LaZnGa (space group P63/mmc) was studied in PBEsol, where its density of states within about 0.2 eV of the Fermi level equals 0.762 states/eV per atom, its Drude plasma energy (mean over directions) equals 2.615 eV, its Drude plasma energy (in the basal plane) equals 3.047 eV, its Drude plasma energy (along c) equals 1.395 eV, its resistivity times mean free path, ρλ (mean over directions) equals 29.61 10⁻¹⁶ Ω m² and its resistivity times mean free path, ρλ (in the basal plane) equals 23.38 10⁻¹⁶ Ω m². trigonal NbMoSeTe3 (space group P3m1) (+3% isotropic strain within the (0001) plane) was studied in rVV10 (remark: doubtful: two programs disagree under rVV10), where its density of states within about 0.2 eV of the Fermi level equals 0.467 states/eV per atom. Within r2SCAN, rhombohedral V2Mn3Si (space group R-3m) (remark: doubtful) is found to have a density of states within about 0.2 eV of the Fermi level of 0.700 states/eV per atom, a spin polarisation near the Fermi level of 0.01 % and a largest spin moment on one atom of 2.442 μB. Within PBEsol, tetragonal RbMnSe2 (space group I-4m2) is found to have a density of states within about 0.2 eV of the Fermi level of 0.451 states/eV per atom, a mean Fermi velocity of 3.197 10⁵ m/s, a spin polarisation near the Fermi level of 99.98 % and a largest spin moment on one atom of 3.651 μB.